Simulation summary

| crystal | case | functional | result |
|---|---|---|---|
| gaseous ZnCl(NC4H8)⁻ | doublet, anion of: chloro(pyrrolidino)zinc | ωB97X-D3(BJ) | Zn Hirshfeld charge 0.05 e; Cl Hirshfeld charge -0.51 e; Hirshfeld charge on the pyrrolidino ligand -0.54 e; Hirshfeld atomic spin population of zinc 0.79; Hirshfeld atomic spin population of chlorine 0.08; Hirshfeld spin population on the pyrrolidino ligand 0.13 |
| gaseous ZnEt(OH)⁺ | doublet, cation of: ethyl(hydroxo)zinc | ωB97X-D3(BJ) | Zn Hirshfeld charge 0.77 e; Hirshfeld charge of the ethyl ligand 0.42 e; sum of Hirshfeld atomic charges over the OH ligand -0.19 e; Hirshfeld atomic spin population of zinc 0.18; Hirshfeld-integrated spin density on the ethyl moiety 0.74; unpaired spin population on the hydroxyl ligand from Hirshfeld analysis 0.08 |
| gaseous Zn(OH)(hfac)⁻ | doublet, anion of: (hexafluoroacetylacetonato)(hydroxo)zinc | ωB97X-D3(BJ) | Zn Hirshfeld charge 0.56 e; sum of Hirshfeld atomic charges over the OH ligand -0.40 e; Hirshfeld charge on the hexafluoroacetylacetonato ligand -1.16 e; Hirshfeld atomic spin population of zinc 0.01; unpaired spin population on the hydroxyl ligand from Hirshfeld analysis 0.00; Hirshfeld spin population on the hexafluoroacetylacetonato ligand 0.99 |
| gaseous ZnCl(OtBu)⁺ | doublet, cation of: (tert-butoxo)chlorozinc | ωB97X-D3(BJ) | Zn Hirshfeld charge 0.70 e; Cl Hirshfeld charge -0.18 e; Hirshfeld charge q(OtBu) 0.48 e; Hirshfeld atomic spin population of zinc 0.02; Hirshfeld atomic spin population of chlorine 0.00; net spin population on the t-butoxy moiety from Hirshfeld partitioning 0.98 |
| gaseous ZnMe(NiPr2) | name: (diisopropylamido)(methyl)zinc | ωB97X-D3(BJ) | Zn Hirshfeld charge 0.47 e; sum of Hirshfeld atomic charges over the CH3 ligand -0.23 e; Hirshfeld charge on the diisopropylamido ligand -0.24 e |
| gaseous ZnMe(GeH3)⁻ | doublet, anion of: (germyl)(methyl)zinc | ωB97X-D3(BJ) | Zn Hirshfeld charge -0.04 e; sum of Hirshfeld atomic charges over the CH3 ligand -0.42 e; Hirshfeld charge on the germyl ligand -0.54 e; Hirshfeld atomic spin population of zinc 0.66; Hirshfeld spin on the Me ligand 0.13; Hirshfeld spin population on the germyl ligand 0.21 |
| gaseous ZnMe(iBu)⁺ | doublet, cation of: isobutyl(methyl)zinc | ωB97X-D3(BJ) | Zn Hirshfeld charge 0.60 e; sum of Hirshfeld atomic charges over the CH3 ligand 0.01 e; Hirshfeld charge on the isobutyl ligand 0.39 e; Hirshfeld atomic spin population of zinc 0.10; Hirshfeld spin on the Me ligand 0.21; Hirshfeld spin population on the isobutyl ligand 0.69 |
| gaseous Zn(CH2Ph)Cl⁻ | doublet, anion of: (benzyl)chlorozinc | ωB97X-D3(BJ) | Zn Hirshfeld charge 0.03 e; Hirshfeld charge on the benzyl ligand -0.52 e; Cl Hirshfeld charge -0.51 e; Hirshfeld atomic spin population of zinc 0.76; Hirshfeld spin population on the benzyl ligand 0.17; Hirshfeld atomic spin population of chlorine 0.07 |
| gaseous Zn(OH)(dmap) | name: (1-dimethylamino-2-propoxo)(hydroxo)zinc | ωB97X-D3(BJ) | Zn Hirshfeld charge 0.52 e; sum of Hirshfeld atomic charges over the OH ligand -0.35 e; Hirshfeld charge on the 1-dimethylamino-2-propoxo ligand -0.17 e |
| gaseous ZnCl2(PH3)⁻ | doublet, in loosely held pieces, anion of: dichloro(phosphine)zinc | ωB97X-D3(BJ) | Zn Hirshfeld charge 0.04 e; least positive Hirshfeld charge at a single Cl center -0.48 e; most positive chlorine Hirshfeld atomic charge -0.46 e; Hirshfeld atomic spin population of zinc 0.80; Hirshfeld spin density on each chlorine atom 0.10 |
| gaseous ZnMe(vinyl) | name: methyl(vinyl)zinc | ωB97X-D3(BJ) | Zn Hirshfeld charge 0.51 e; sum of Hirshfeld atomic charges over the CH3 ligand -0.24 e; total Hirshfeld charge on the vinyl (C2H3) moiety -0.27 e |
| gaseous ZnH(OiPr)⁺ | doublet, cation of: hydrido(isopropoxo)zinc | ωB97X-D3(BJ) | Zn Hirshfeld charge 0.64 e; Hirshfeld charge q of the H atom bonded only to the central Zn -0.07 e; Hirshfeld charge of the isopropoxy group 0.43 e; Hirshfeld atomic spin population of zinc 0.03; Hirshfeld spin population of the monatomic H ligand on the central Zn 0.00; Hirshfeld spin population on the isopropoxide ligand 0.98 |